compound & case & functional & rise of the Si (at 4.98 fs) [Å] & rise of the Si (at 10.49 fs) [Å] & rise of the Si (at 15.54 fs) [Å] & rise of the Si (at 22.23 fs) [Å] & rise of the Si (at 30.23 fs) [Å] & rise of the Si (at 39.55 fs) [Å] \\
\hline
4H-SiC(000$\bar{1}$) with one H on each top C atom & recoil ejection of Si from the surface, kick along the outward normal to the Si atom, which has 4 Si-C bonds to the surface and lies 1.70 Å below the highest atom, 0.98 nm² cell at 0 K, one trajectory after a recoil of 17.81 eV & r2SCAN molecular dynamics & 0.54 & 1.07 & 1.52 & 2.05 & 2.57 & 3.03 \\